Formula & Case & Functional & Remark & Molecular adsorption energy (negative if bound) [eV] \\
\hline
amorphous HfO2 with 6.7 OH per nm² & tetraisopropoxohafnium adsorbed on a full inhibitor layer of bis(dimethylamino)dimethylsilane (bound by SiMe2(NMe2)2 + H* → SiC4H12N* + C2H7N; 1.7 per nm²), less one molecule per cell,, 1.19 nm² cell & rev-vdW-DF2//r2SCAN+rVV10 & not checked against measurements; crowded by its periodic images; includes a rearrangement of the surface; one patch of a glass that a learned potential made & -1.49 \\
bare W(110) slab & trimethylaluminium adsorbed on a full inhibitor layer of butanethiol (bound by BuSH → C4H9S* + ½ H2; 6.1 per nm²), less one molecule per cell,, cell footprint 1.48 nm² & r2SCAN+rVV10 & not checked against measurements; the reference layer relaxed to a lower form & -0.43 \\
bare Cu(111) & bis(ethylcyclopentadienyl)ruthenium adsorbed on a full inhibitor layer of 1-hexene (bound by BuCHCH2 → C6H11* + ½ H2; 2.7 per nm²), less one molecule per cell,, 1.48 nm² cell & r2SCAN+rVV10 & not checked against measurements; the inhibitors move aside, over an unknown barrier & -1.24 \\
bare Ru(0001) slab & tetrakis(dimethylamido)hafnium adsorbed on a full inhibitor layer of chlorotrimethylsilane (bound by SiMe3Cl → SiC3H8Cl* + ½ H2; 2.5 per nm²), less one molecule per cell,, cell footprint 1.57 nm² & r2SCAN+rVV10 & not checked against measurements; the inhibitors move aside, over an unknown barrier & -2.63 \\
amorphous Al2O3 carrying chemisorbed O-Ru(C6H6)(chd·H)* (from Ru(C6H6)(chd) + O-H*, H added to chd), 7.2 OH per nm² & H2 adsorbed, cell footprint 1.11 nm² & ωB97M-V//r2SCAN+rVV10 & not checked against measurements; one patch of a glass that a learned potential made; the slab has a lower form & -0.13 \\
Si(100)-(2×1), with one NH2 and one H on each dimer, and every NH2 on the same side of the row & methoxo(methyl)bis(methylcyclopentadienyl)hafnium adsorbed, 1.18 nm² cell & rev-vdW-DF2//r2SCAN+rVV10 & not checked against measurements; crowded by its periodic images & -0.76 \\
hydroxyl-covered hexagonal La2O3(0001) (OH coverage 10.0 nm⁻²) & MoO2Cl2 adsorbed on a full inhibitor layer of butanethiol (bound by BuSH + OH* → C4H9S* + H2O; 5.8 per nm²), cell footprint 1.20 nm² & optB88-vdW//r2SCAN+rVV10 & not checked against measurements; the slab has a lower form; the surface has many forms, and lower ones may exist & -0.38 \\
pristine TiN(100) & MoCl5 adsorbed on a full inhibitor layer of methanesulfonic acid (bound by MeSO3H → CH3SO3* + ½ H2; 5.6 per nm²), less one molecule per cell,, cell footprint 1.78 nm² & optB88-vdW//r2SCAN+rVV10 & not checked against measurements; the adsorbed precursor is ionized, so this holds only at about one per cell & -1.43 \\
amorphous SiO2 film surface with an areal OH density of 4.1/nm² & (ethylcyclopentadienyl)(pyrrolyl)ruthenium adsorbed on a full inhibitor layer of (dimethylamino)trimethylsilane (bound by SiMe3(NMe2) + H* → SiC3H9* + C2H7N; 2.8 per nm²), cell footprint 1.45 nm² & ωB97M-V//r2SCAN+rVV10 & not checked against measurements; one patch of a glass that a learned potential made; the slab has a lower form & -0.75 \\
bare Mo(110) slab & Si(NCO)4 adsorbed on a full inhibitor layer of (dimethylamino)trimethylsilane (bound by SiMe3(NMe2) → SiC5H14N* + ½ H2; 2.0 per nm²), cell footprint 1.54 nm² & rev-vdW-DF2//r2SCAN+rVV10 & not checked against measurements; it binds more strongly between the inhibitors & -0.50 \\
pristine RuO2(110) & HfCl4 adsorbed on a full inhibitor layer of aniline (bound by aniline → C6H6N* + H*; 1.7 per nm²), cell footprint 1.18 nm² & r2SCAN+rVV10 & not checked against measurements; r2SCAN+rVV10's magnetism here may be an artefact & -3.04 \\
OH-terminated wurtzite ZnO(0001) with a bridging hydroxyl density of 5.6 nm⁻² & tricarbonyl(2,3-dimethylbutadiene)ruthenium adsorbed, cell footprint 1.08 nm² & HSE06-D3(BJ)//r2SCAN+rVV10 & not checked against measurements; a lower, reacted state exists; the polar slab has an unscreened field & -0.87 \\
amorphous WO3 with 4.1 OH per nm² (a model of tungsten's native oxide), carrying the product of O-H* + Ru(acac)3 → O-Ru(acac)2* + Hacac & H2 adsorbed, cell footprint 1.46 nm² & HSE06-D3(BJ)//r2SCAN+rVV10 & not checked against measurements; one patch of a glass that a learned potential made; the precursor's own reaction is doubtful & -0.10 \\